Relaxed structures from a DFT study of interstitial O near the interface of amorphous Al2O3 on monolayer MoS2

They can include metastable forms and reference structures, such as a clean host or a free molecule. Learned potentials proposed many of the starting structures, and made any amorphous part.

A periodic cell (Al60H8Mo16O95S32, charge +2), relaxed in HSE06+D3(BJ):
211
Lattice="12.6898 0 0 0 10.9897 0 0 0 19.6064" pbc="T T T"
S 0.573 1.504 1.729
S 3.751 1.499 1.669
S 6.925 1.499 1.661
S 10.095 1.48 1.664
S 5.334 4.242 1.663
S 2.173 4.255 1.687
S 8.492 4.252 1.655
S 11.693 4.255 1.722
S 0.585 7.009 1.669
S 3.759 6.986 1.66
S 6.925 6.985 1.666
S 10.09 7.009 1.674
S 2.174 9.739 1.672
S 5.342 9.737 1.654
S 8.511 9.736 1.663
S 11.667 9.74 1.692
Mo 2.175 0.575 3.217
Mo 5.342 0.577 3.196
Mo 8.505 0.573 3.201
Mo 11.678 0.579 3.225
Mo 0.616 3.324 3.25
Mo 3.761 3.333 3.214
Mo 6.919 3.333 3.204
Mo 10.054 3.314 3.197
Mo 2.172 6.092 3.208
Mo 5.338 6.069 3.206
Mo 8.511 6.074 3.207
Mo 11.683 6.13 3.224
Mo 0.584 8.83 3.211
Mo 3.764 8.818 3.196
Mo 6.926 8.825 3.197
Mo 10.085 8.831 3.223
S 11.652 4.253 4.64
S 3.769 1.484 4.734
S 6.919 1.494 4.741
S 10.081 1.491 4.736
S 5.343 4.242 4.748
S 8.493 4.243 4.749
S 3.762 6.997 4.745
S 6.921 6.995 4.737
S 2.183 9.722 4.733
S 5.342 9.736 4.735
S 0.591 1.481 4.769
S 2.197 4.277 4.753
S 0.598 7.018 4.755
S 10.082 7.01 4.754
S 8.494 9.742 4.752
S 11.684 9.741 4.758
O 11.532 4.182 6.145
H 8.263 7.182 6.834
H 9.05 1.825 7.012
H 3.099 0.176 7.125
O 2.423 2.662 7.325
H 3.411 2.372 7.393
O 2.268 10.968 7.565
O 11.679 6.524 7.716
O 8.517 6.969 7.738
O 4.836 2.197 7.754
Al 12.148 4.756 7.814
O 1.15 5.419 7.843
O 10.47 9.098 7.762
O 12.265 0.622 7.932
O 9.49 1.876 7.86
O 4.029 5.002 7.935
O 0.577 8.894 7.886
O 6.783 4.662 7.966
Al 1.246 1.502 8.138
Al 2.419 4.251 8.139
O 4.992 10.14 8.116
O 0.072 2.996 8.165
Al 10.234 7.467 8.214
Al 11.244 2.09 8.273
Al 5.385 3.763 8.348
Al 0.659 7.125 8.276
O 2.694 7.686 8.284
Al 11.863 9.903 8.31
Al 2.196 9.385 8.425
O 5.675 7.27 8.496
Al 5.352 0.772 8.642
Al 7.146 6.173 8.632
Al 4.017 6.606 8.705
O 10.68 4.277 8.798
O 6.925 1.301 9.21
Al 5.606 8.914 9.177
Al 8.672 1.603 9.5
O 1.97 1.422 9.778
O 2.663 4.003 9.831
O 10.709 1.93 9.941
O 11.569 4.576 9.944
O 10.067 7.095 9.91
O 0.165 7.266 10.002
O 2.002 9.798 10.147
O 11.946 9.952 10.114
O 9.28 0.072 10.197
O 5.368 3.597 10.163
O 6.857 9.438 10.256
O 4.722 0.714 10.366
O 7.484 6.273 10.378
O 3.781 6.287 10.463
O 4.55 8.759 10.598
Al 3 0.21 10.815
O 8.078 2.711 10.75
Al 11.465 6.349 10.785
Al 10.977 0.229 10.893
Al 6.264 2.047 10.87
Al 2.099 2.777 10.917
Al 0.48 8.828 10.904
Al 11.693 2.95 11.022
Al 4.067 4.567 10.96
Al 8.169 10.142 11.143
Al 8.867 7.136 11.33
Al 3.443 7.739 11.515
O 12.251 1.259 11.608
Al 5.571 10.029 11.617
O 0.603 3.371 11.679
O 9.121 8.822 11.819
O 6.973 0.309 11.938
Al 6.71 5.729 11.862
O 1.756 8.03 12.002
O 10.156 6.215 12.13
O 2.423 1.385 12.185
Al 8.78 3.235 12.232
O 10.53 3.529 12.229
O 3.083 3.718 12.17
O 12.476 5.686 12.257
O 12.025 8.371 12.331
O 3.863 10.326 12.3
O 5.132 5.166 12.414
O 5.818 2.375 12.611
O 10.458 10.755 12.595
O 7.557 4.397 12.726
O 7.677 6.863 12.802
Al 0.676 1.501 12.945
Al 0.595 7.128 13.039
Al 10.501 9.029 13.039
Al 0.93 4.419 13.098
O 6.216 9.154 13.08
Al 10.9 5.017 13.181
O 4.072 7.377 13.161
O 8.761 1.845 13.275
Al 7.01 1.294 13.606
Al 3.209 2.703 13.622
O 1.942 5.782 13.566
Al 10.26 1.059 13.743
Al 3.028 10.896 13.695
Al 5.985 3.838 13.751
Al 3.746 5.74 13.841
O 1.268 10.982 13.804
O 1.434 2.881 14.048
Al 8 5.766 14.144
Al 4.885 8.624 14.066
O 11.934 1.576 14.178
O 9.532 4.821 14.329
O 12.188 4.431 14.373
O 4.201 3.974 14.456
O 9.446 8.538 14.488
O 3.719 1.284 14.571
O 12.424 7.112 14.638
Al 7.46 9.186 14.7
O 6.769 2.631 14.832
O 6.432 5.291 14.803
O 3.579 9.613 14.835
O 6.947 10.939 14.778
O 11.647 9.75 14.944
Al 0.182 10.965 15.163
O 9.743 0.467 15.262
O 5.978 8.346 15.408
Al 12.47 2.845 15.45
O 3.709 6.077 15.618
Al 12.567 5.668 15.833
O 8.293 6.546 15.795
Al 9.856 7.239 15.918
Al 12.522 8.363 15.951
Al 10.048 9.854 16.043
Al 9.742 4.393 16.06
O 1.089 9.627 16.214
O 0.463 1.327 16.306
Al 4.041 1.423 16.324
O 10.695 2.893 16.265
Al 4.171 4.463 16.351
O 10.837 5.767 16.378
Al 2.834 9.591 16.42
O 8.25 9.618 16.381
Al 7.043 0.025 16.618
Al 6.883 2.751 16.599
O 0.545 4.129 16.561
Al 6.905 5.489 16.6
Al 9.773 1.44 16.717
O 3.219 2.937 16.669
O 0.93 6.94 16.723
O 8.181 4.138 16.803
O 10.88 8.36 16.776
O 5.674 1.296 16.854
Al 2.673 6.68 16.935
O 5.728 4.084 17.002
O 8.082 1.458 17.149
Al 5.505 8.125 17.093
O 2.972 0.219 17.162
O 3.593 8.216 17.235
O 10.549 0.051 17.503
Al 1.929 3.752 17.549
O 6.152 6.672 17.63
Al 1.354 0.795 17.713
O 5.953 9.795 17.656
O 2.917 5.161 17.783
H 11.289 10.923 18.118
H 5.424 10.244 18.317
O 1.536 2.373 18.604
O 0.374 10.85 18.769
H 0.545 9.938 18.991
H 1.09 2.373 19.463

A periodic cell (Al60H8Mo16O95S32, charge +2), relaxed in HSE06+D3(BJ):
211
Lattice="12.6898 0 0 0 10.9897 0 0 0 19.6064" pbc="T T T"
S 3.844 1.477 1.72
S 7.026 1.477 1.729
S 10.183 1.464 1.73
S 2.265 4.233 1.736
S 5.43 4.217 1.722
S 8.586 4.228 1.723
S 0.666 6.978 1.734
S 3.849 6.96 1.712
S 7.018 6.963 1.726
S 10.183 6.981 1.743
S 2.256 9.713 1.719
S 5.438 9.717 1.706
S 8.604 9.724 1.731
S 0.664 1.481 1.77
S 11.779 4.238 1.784
S 11.755 9.711 1.751
Mo 3.855 8.794 3.242
Mo 2.264 0.552 3.263
Mo 5.434 0.555 3.252
Mo 8.602 0.557 3.278
Mo 11.771 0.559 3.275
Mo 0.705 3.303 3.297
Mo 3.849 3.309 3.266
Mo 7.012 3.309 3.27
Mo 10.153 3.295 3.266
Mo 5.426 6.045 3.261
Mo 2.261 6.068 3.264
Mo 8.601 6.051 3.271
Mo 11.772 6.099 3.3
Mo 0.672 8.803 3.269
Mo 7.016 8.806 3.256
Mo 10.174 8.806 3.285
S 11.757 4.215 4.725
S 0.682 1.46 4.812
S 3.853 1.46 4.785
S 7.004 1.471 4.808
S 10.196 1.478 4.808
S 5.427 4.219 4.804
S 8.586 4.221 4.817
S 2.284 4.253 4.803
S 0.691 6.993 4.82
S 3.852 6.977 4.796
S 7.005 6.974 4.791
S 10.167 6.988 4.821
S 2.277 9.698 4.778
S 5.428 9.714 4.787
S 8.583 9.719 4.816
S 11.775 9.72 4.812
O 11.688 4.075 6.217
H 8.208 7.047 6.822
H 3.034 0.117 7.121
H 3.307 2.346 7.405
O 2.32 2.634 7.353
H 9.415 0.151 7.623
O 2.215 10.913 7.585
O 4.753 2.169 7.75
O 8.45 6.925 7.748
O 9.481 1.099 7.811
O 11.51 6.406 7.773
O 0.514 8.784 7.835
O 10.374 9.093 7.826
O 12.248 0.494 7.875
Al 11.14 1.889 7.945
O 3.958 4.967 7.924
O 1.014 5.335 7.889
O 6.72 4.63 8.01
Al 2.336 4.238 8.146
Al 11.978 4.62 8.135
O 4.994 10.114 8.077
Al 1.187 1.448 8.181
O 10.249 3.508 8.202
Al 10.135 7.435 8.243
O 2.693 7.649 8.237
O 12.642 2.837 8.35
Al 5.306 3.732 8.341
Al 0.517 7.019 8.26
Al 11.845 9.806 8.314
Al 2.134 9.3 8.385
O 5.649 7.247 8.485
Al 5.311 0.745 8.608
Al 7.092 6.144 8.661
Al 3.992 6.578 8.678
Al 5.61 8.9 9.147
O 6.878 1.289 9.168
Al 8.596 1.657 9.403
O 10.289 2.693 9.447
O 1.955 1.384 9.782
O 2.584 4.004 9.844
O 11.739 4.766 9.931
O 10.015 7.098 9.943
O 0.139 7.285 9.989
O 5.273 3.552 10.15
O 1.971 9.748 10.11
O 11.947 9.884 10.117
O 6.886 9.473 10.186
O 9.339 0.285 10.334
O 4.7 0.656 10.349
O 3.773 6.272 10.443
O 7.449 6.3 10.396
O 4.572 8.749 10.586
O 7.97 2.732 10.704
Al 2.96 0.175 10.78
Al 11.617 3.209 10.79
Al 11.474 6.332 10.773
Al 6.212 2.051 10.851
Al 2.059 2.755 10.913
Al 0.509 8.782 10.913
Al 10.955 0.011 11.007
Al 4.013 4.552 10.96
Al 8.148 10.215 11.113
O 11.915 1.433 11.268
Al 8.849 7.194 11.358
Al 3.455 7.723 11.492
Al 5.527 10.068 11.568
O 0.528 3.271 11.735
O 9.127 8.911 11.803
O 6.931 0.338 11.895
Al 6.664 5.774 11.875
O 1.772 7.991 11.993
O 2.323 1.349 12.148
O 10.443 3.671 12.075
Al 8.725 3.265 12.16
O 3.033 3.687 12.168
O 10.182 6.373 12.209
O 12.474 5.696 12.285
O 3.797 10.312 12.27
O 5.089 5.161 12.402
O 12.072 8.401 12.361
O 5.78 2.382 12.594
O 7.518 4.427 12.703
O 10.566 10.7 12.693
Al 0.489 1.59 12.766
O 7.648 6.903 12.812
O 6.17 9.191 13.034
Al 0.878 4.429 13.1
Al 0.6 7.125 13.059
O 4.067 7.381 13.148
Al 10.528 8.966 13.114
O 8.733 1.855 13.194
Al 10.855 5.057 13.163
O 1.096 0.014 13.645
Al 6.974 1.318 13.572
O 1.927 5.771 13.577
Al 2.884 10.94 13.604
Al 10.196 1.071 13.721
Al 3.117 2.739 13.662
Al 5.941 3.847 13.727
Al 3.727 5.76 13.854
O 11.837 1.681 14.029
Al 4.813 8.698 14.013
O 1.36 2.899 14.057
Al 7.962 5.774 14.139
O 9.486 4.821 14.309
O 12.123 4.451 14.363
O 3.607 1.284 14.541
O 4.161 3.983 14.457
O 9.398 8.506 14.492
O 12.397 7.115 14.646
Al 7.4 9.195 14.659
O 6.918 10.957 14.733
O 6.754 2.65 14.799
O 6.382 5.304 14.779
O 3.475 9.652 14.764
O 11.576 9.72 14.939
Al 0.132 10.922 15.081
O 9.708 0.473 15.242
Al 12.436 2.853 15.376
O 5.898 8.394 15.364
O 3.667 6.085 15.627
Al 12.512 5.666 15.832
O 8.236 6.545 15.794
Al 9.797 7.236 15.931
Al 9.699 4.384 16.037
Al 12.469 8.353 15.97
Al 9.986 9.855 16.044
O 1.044 9.624 16.128
O 0.372 1.297 16.212
O 10.65 2.886 16.233
Al 3.969 1.423 16.29
O 8.186 9.623 16.344
Al 4.121 4.47 16.355
O 10.781 5.766 16.374
Al 2.78 9.603 16.367
O 0.494 4.123 16.535
Al 6.985 0.032 16.579
Al 6.838 2.757 16.568
Al 6.853 5.493 16.582
Al 9.724 1.443 16.701
O 3.163 2.943 16.65
O 0.872 6.941 16.744
O 5.612 1.301 16.792
O 8.134 4.138 16.781
O 10.82 8.36 16.786
Al 2.62 6.688 16.936
O 5.684 4.085 16.986
Al 5.442 8.14 17.049
O 2.893 0.226 17.123
O 8.025 1.458 17.119
O 3.534 8.237 17.196
O 10.465 0.043 17.5
Al 1.871 3.755 17.533
Al 1.261 0.794 17.643
O 6.082 6.685 17.588
O 5.896 9.806 17.623
O 2.861 5.161 17.779
H 11.226 10.902 18.091
H 5.385 10.247 18.305
O 1.447 2.36 18.553
O 0.267 10.841 18.673
H 0.516 10.052 19.147
H 1.05 2.334 19.436

A periodic cell (Al60H8Mo16O95S32, charge +1, net moment 1 μB), relaxed in HSE06+D3(BJ):
211
Lattice="12.6898 0 0 0 10.9897 0 0 0 19.6064" pbc="T T T"
S 0.457 1.844 1.641
S 3.666 1.835 1.568
S 6.836 1.835 1.583
S 9.997 1.833 1.595
S 2.065 4.566 1.595
S 5.25 4.57 1.58
S 8.417 4.583 1.599
S 11.593 4.577 1.587
S 0.485 7.316 1.558
S 3.674 7.307 1.564
S 6.841 7.318 1.593
S 9.992 7.333 1.607
S 2.087 10.064 1.572
S 5.261 10.066 1.573
S 8.421 10.067 1.597
S 11.546 10.07 1.6
Mo 2.081 0.919 3.104
Mo 5.246 0.912 3.11
Mo 8.41 0.912 3.127
Mo 11.577 0.907 3.137
Mo 0.484 3.677 3.15
Mo 3.661 3.658 3.12
Mo 6.828 3.659 3.132
Mo 10.008 3.67 3.133
Mo 2.08 6.409 3.103
Mo 5.247 6.399 3.119
Mo 8.414 6.407 3.143
Mo 11.599 6.411 3.114
Mo 0.473 9.149 3.093
Mo 3.675 9.139 3.099
Mo 6.835 9.153 3.129
Mo 9.998 9.161 3.154
S 3.663 1.819 4.639
S 0.501 7.329 4.637
S 3.66 7.319 4.648
S 2.069 10.052 4.589
S 0.493 1.824 4.664
S 6.819 1.823 4.663
S 9.996 1.834 4.66
S 2.085 4.592 4.663
S 5.239 4.571 4.664
S 8.416 4.571 4.676
S 11.591 4.604 4.655
S 6.817 7.323 4.669
S 10.022 7.318 4.678
S 5.238 10.071 4.651
S 8.406 10.077 4.68
S 11.607 10.07 4.661
H 2.111 10.62 6.574
H 8.594 5.986 6.803
H 9.094 1.768 7.034
H 3.268 2.271 7.339
O 11.423 3.447 7.29
O 2.304 2.589 7.372
O 10.686 9.094 7.412
O 11.818 6.459 7.487
O 2.34 10.865 7.48
O 8.691 6.555 7.582
Al 10.375 7.439 7.554
O 12.391 0.59 7.812
O 4.774 2.003 7.801
O 0.827 8.838 7.843
O 9.499 1.565 7.878
O 6.722 4.51 8.047
O 3.953 4.756 8.116
Al 12.129 4.79 8.06
O 1.177 5.283 8.067
Al 1.37 1.271 8.215
Al 11.299 1.982 8.168
Al 12.064 9.819 8.158
Al 0.89 7.086 8.251
O 2.806 7.528 8.317
Al 5.329 3.556 8.427
O 4.612 9.846 8.444
Al 2.323 4.023 8.451
Al 2.578 9.337 8.473
Al 7.199 6.021 8.648
O 5.711 7.106 8.611
Al 5.201 0.568 8.705
Al 4.047 6.381 8.779
O 6.867 1.013 9.153
O 0.458 2.706 9.184
Al 8.59 1.36 9.417
O 10.403 7.294 9.447
Al 5.579 8.696 9.406
O 2.359 1.079 9.667
O 11.597 4.819 9.778
O 9.267 7.815 9.794
O 10.847 1.892 9.926
O 0.273 7.268 9.94
O 12.008 9.842 9.948
O 2.634 3.706 10.145
O 5.288 3.354 10.218
O 2.173 9.627 10.22
O 9.375 10.966 10.19
O 6.916 9.293 10.343
O 7.592 6.134 10.382
O 4.87 0.506 10.509
O 3.748 6.105 10.522
Al 1.583 2.347 10.631
O 8.031 2.531 10.646
Al 11.751 3.256 10.641
Al 11.662 6.33 10.731
Al 11.228 0.233 10.793
Al 3.129 0.124 10.947
Al 6.223 1.87 10.88
O 4.657 8.529 10.894
Al 0.598 8.818 10.864
Al 3.99 4.387 11.112
Al 8.249 10.102 11.17
O 0.154 0.886 11.351
Al 8.759 7.213 11.541
Al 3.442 7.502 11.626
O 0.46 3.226 11.799
Al 6.798 5.517 11.811
Al 5.623 9.926 11.764
O 10.214 6.267 11.857
O 7.05 0.169 12.023
O 10.52 3.584 11.973
O 9.144 8.862 12.038
O 2.584 1.634 12.135
Al 8.827 3.107 12.069
O 1.772 7.875 12.078
O 12.538 5.688 12.221
O 5.281 4.907 12.325
O 12.073 8.393 12.272
O 3.899 10.322 12.416
O 10.663 10.814 12.486
O 5.865 2.243 12.632
O 2.852 4.327 12.622
O 7.684 4.273 12.72
O 7.632 6.744 12.824
Al 0.732 1.501 12.884
Al 10.913 4.994 13.021
Al 0.978 4.387 13.081
Al 0.492 7.148 13.106
O 8.826 1.797 13.211
O 6.186 9.004 13.208
Al 10.655 9.132 13.154
O 4.002 7.093 13.31
Al 7.076 1.226 13.63
Al 3.166 2.669 13.611
Al 10.309 1.02 13.693
Al 6.04 3.758 13.709
O 1.384 0.002 13.762
Al 3.119 10.799 13.856
O 11.978 1.53 14.045
Al 3.38 5.545 13.99
O 1.433 2.827 14.108
O 1.55 5.844 14.083
Al 8.024 5.686 14.178
Al 4.874 8.37 14.167
O 12.137 4.341 14.251
O 9.632 4.915 14.257
O 4.298 3.832 14.481
O 9.462 8.552 14.532
O 3.704 1.262 14.649
O 12.114 7.131 14.6
O 6.855 2.58 14.827
O 6.481 5.195 14.841
Al 7.434 9.124 14.77
O 11.68 9.704 14.79
O 6.93 10.882 14.806
O 3.613 9.463 14.911
Al 0.227 10.91 15.063
O 9.758 0.378 15.187
Al 12.549 2.807 15.338
O 5.985 8.22 15.504
Al 0.014 5.62 15.618
O 3.615 5.825 15.787
O 8.386 6.52 15.778
Al 10.031 7.128 15.785
Al 12.515 8.322 15.944
Al 9.881 4.348 15.984
Al 9.984 9.768 16.04
O 10.748 2.803 16.147
O 1.09 9.593 16.141
O 0.446 1.259 16.221
Al 4.401 4.3 16.245
Al 4.048 1.404 16.399
O 0.631 4.089 16.426
O 10.97 5.678 16.358
O 8.209 9.593 16.43
Al 2.821 9.499 16.482
Al 9.819 1.374 16.639
Al 6.996 2.713 16.585
Al 7.038 5.462 16.635
O 0.936 6.962 16.573
Al 7.03 10.982 16.648
O 8.314 4.094 16.735
O 10.894 8.337 16.743
O 3.324 2.982 16.795
O 5.702 1.279 16.875
O 8.137 1.404 17.125
O 5.878 4.035 17.072
Al 2.604 6.581 17.073
O 2.953 0.171 17.17
Al 5.516 8.045 17.189
O 3.584 8.114 17.29
O 10.553 10.971 17.442
Al 1.929 3.798 17.567
Al 1.312 0.777 17.652
O 6.24 6.609 17.683
O 5.915 9.746 17.695
H 11.315 10.834 18.034
O 2.58 5.257 18.162
H 5.451 10.167 18.422
O 1.482 2.35 18.517
O 0.297 10.809 18.647
H 0.576 10.077 19.19
H 0.993 2.358 19.358

A periodic cell (Al60H8Mo16O95S32, charge +1, net moment 1 μB), relaxed in HSE06+D3(BJ):
211
Lattice="12.6898 0 0 0 10.9897 0 0 0 19.6064" pbc="T T T"
S 3.557 1.816 1.545
S 6.721 1.814 1.542
S 5.136 4.559 1.542
S 8.305 4.561 1.539
S 11.483 4.564 1.54
S 0.38 7.313 1.533
S 3.56 7.3 1.543
S 6.719 7.306 1.55
S 9.883 7.318 1.543
S 5.143 10.051 1.548
S 8.304 10.052 1.548
S 0.351 1.824 1.608
S 9.891 1.812 1.551
S 1.956 4.56 1.557
S 1.981 10.049 1.568
S 11.451 10.055 1.564
Mo 1.971 0.906 3.086
Mo 5.138 0.897 3.082
Mo 8.301 0.895 3.082
Mo 11.467 0.889 3.103
Mo 3.553 3.644 3.086
Mo 6.722 3.644 3.083
Mo 0.37 3.663 3.108
Mo 9.894 3.656 3.081
Mo 1.966 6.398 3.079
Mo 5.137 6.384 3.088
Mo 8.306 6.388 3.08
Mo 11.48 6.401 3.067
Mo 0.362 9.136 3.08
Mo 3.566 9.125 3.086
Mo 6.725 9.138 3.09
Mo 9.885 9.141 3.098
S 0.377 1.817 4.632
S 3.558 1.811 4.615
S 6.719 1.814 4.623
S 9.883 1.824 4.612
S 1.97 4.574 4.627
S 5.138 4.553 4.625
S 8.307 4.559 4.622
S 11.47 4.596 4.609
S 0.374 7.308 4.614
S 3.552 7.299 4.626
S 6.724 7.302 4.626
S 9.895 7.302 4.617
S 1.959 10.043 4.585
S 11.476 10.047 4.634
S 5.139 10.056 4.625
S 8.302 10.059 4.633
H 2.01 10.692 6.611
H 8.916 1.592 6.948
H 8.428 7.027 6.858
O 11.484 3.403 7.245
H 3.209 2.295 7.361
O 2.25 2.629 7.404
O 2.269 10.92 7.513
O 10.624 9.083 7.75
O 12.345 0.611 7.83
O 9.394 1.516 7.773
O 4.746 2.068 7.802
O 11.69 6.504 7.76
O 8.59 6.903 7.8
O 0.799 8.858 7.888
O 6.723 4.574 8.03
O 3.969 4.839 8.045
Al 12.081 4.799 7.999
Al 11.15 1.936 8.053
O 1.114 5.304 8.066
Al 1.296 1.331 8.283
Al 0.803 7.11 8.328
Al 10.298 7.5 8.293
O 2.775 7.558 8.342
Al 12.062 9.848 8.252
Al 5.342 3.616 8.408
Al 2.363 4.119 8.378
O 4.592 9.908 8.41
Al 2.563 9.37 8.461
O 5.689 7.157 8.588
Al 5.216 0.626 8.679
Al 7.184 6.08 8.653
Al 4.047 6.44 8.773
O 6.881 1.057 9.116
O 0.454 2.721 9.318
Al 8.624 1.357 9.414
Al 5.566 8.751 9.358
O 10.093 4.644 9.554
O 2.308 1.122 9.716
O 10.691 1.835 9.79
O 11.41 4.566 9.768
O 10.18 7.242 10.021
O 0.291 7.294 10.027
O 2.741 3.824 10.063
O 12.113 9.917 10.058
O 5.345 3.428 10.21
O 2.209 9.669 10.223
O 9.336 10.901 10.185
O 6.903 9.322 10.284
O 7.615 6.186 10.37
O 4.874 0.591 10.471
O 3.786 6.156 10.525
Al 1.759 2.528 10.633
O 8.053 2.495 10.664
Al 11.065 0.162 10.807
Al 11.852 2.824 10.767
Al 3.172 0.169 10.934
Al 6.253 1.905 10.864
O 4.654 8.585 10.851
Al 0.689 8.843 10.879
Al 4.081 4.447 11.11
Al 11.585 6.786 11.081
Al 8.228 10.029 11.172
O 12.436 1.154 11.444
Al 8.926 7.093 11.404
Al 3.47 7.559 11.615
O 0.601 3.272 11.824
Al 6.851 5.561 11.83
Al 5.646 9.915 11.756
O 9.165 8.77 11.945
O 7.056 0.14 12.018
O 10.624 3.419 12.03
O 2.578 1.636 12.111
Al 8.881 3.078 12.069
O 1.804 7.969 12.131
O 12.613 5.687 12.233
O 10.249 6.192 12.197
O 12.023 8.258 12.233
O 5.321 4.958 12.37
O 3.937 10.353 12.386
O 10.606 10.725 12.529
O 5.882 2.249 12.627
O 2.952 4.27 12.589
O 7.729 4.257 12.669
O 7.748 6.733 12.799
Al 0.738 1.568 12.878
Al 1.079 4.409 13.105
Al 10.99 4.847 13.076
Al 10.598 9.047 13.136
O 8.845 1.75 13.198
Al 0.617 7.087 13.159
O 4.064 7.119 13.247
O 6.225 8.982 13.18
Al 7.103 1.201 13.616
Al 3.231 2.66 13.629
Al 10.336 0.998 13.698
Al 6.085 3.745 13.742
O 1.376 10.982 13.666
Al 3.121 10.762 13.822
Al 3.572 5.515 13.922
O 1.715 5.836 14.047
O 12.009 1.514 14.089
O 1.494 2.819 14.132
Al 8.146 5.621 14.115
Al 4.936 8.343 14.158
O 12.242 4.335 14.303
O 9.665 4.676 14.291
O 4.332 3.824 14.531
O 9.488 8.53 14.531
O 3.738 1.209 14.611
O 12.259 7.113 14.637
Al 7.498 9.094 14.75
O 6.894 2.54 14.826
O 6.591 5.167 14.8
O 11.717 9.675 14.795
O 6.994 10.848 14.795
O 3.655 9.435 14.873
Al 0.255 10.903 15.021
O 9.812 0.382 15.213
Al 12.593 2.782 15.382
O 6.054 8.205 15.487
Al 0.034 5.598 15.69
O 3.803 5.936 15.673
O 8.468 6.445 15.747
Al 10.055 7.122 15.833
Al 9.891 4.306 16.031
Al 12.583 8.313 15.953
Al 10.051 9.767 16.037
O 1.167 9.566 16.08
O 0.526 1.224 16.215
O 10.813 2.788 16.23
Al 4.113 1.346 16.351
Al 4.308 4.351 16.399
O 10.995 5.662 16.36
O 8.277 9.56 16.425
O 0.658 4.069 16.497
Al 2.89 9.472 16.457
Al 7.008 2.683 16.589
Al 7.063 5.413 16.586
O 1.017 6.911 16.633
Al 7.097 10.949 16.639
Al 9.863 1.359 16.676
O 10.955 8.322 16.749
O 3.328 2.861 16.751
O 8.327 4.052 16.789
O 5.753 1.23 16.863
Al 2.734 6.576 16.948
O 5.873 4.012 17.033
O 8.175 1.377 17.137
O 3.027 0.122 17.159
Al 5.597 8.021 17.172
O 3.661 8.105 17.277
Al 1.991 3.692 17.546
O 10.601 10.945 17.462
Al 1.391 0.725 17.639
O 6.312 6.578 17.654
O 5.994 9.714 17.696
O 2.958 5.095 17.852
H 11.372 10.797 18.038
H 5.488 10.148 18.386
O 1.54 2.292 18.546
O 0.359 10.73 18.588
H 0.976 2.301 19.339
H 0.646 10.112 19.257
